{"formula": "Ga7AlAs8", "sg": "#216", "case": "magnesium interstitial (Mg_i), alloy with an ordered atomic arrangement", "xc": "r2SCAN", "magnesium Bader net charge at a total defect charge of +2 [e]": 1.64}
{"formula": "rhombohedral LaAlO3", "sg": "R-3c", "case": "Mg on Al's site", "xc": "r2SCAN", "magnesium Bader net charge at a total defect charge of -1 [e]": 1.74}